Ca$_{3}$Ag$_{3}$PAs$_{2}$ in P$\bar{6}$ | DFT (PBEsol) | volume per atom: 20.1 Å^3/atom